| compound | theory | remark | rate per path of hopping in the easiest direction (25 °C) [s⁻¹] | rate per path of hopping in the easiest direction (100 °C) [s⁻¹] | rate per path of hopping in the easiest direction (250 °C) [s⁻¹] | rate per path of hopping in the easiest direction (400 °C) [s⁻¹] |
|---|---|---|---|---|---|---|
| O adatom on Cu(100) | transition-state theory on RPBE with r²SCAN+rVV10's prefactor | the same calculation in r2SCAN+rVV10 missed its lab check on barriers | 48 | 8000 | 2.7e+06 | 6.8e+07 |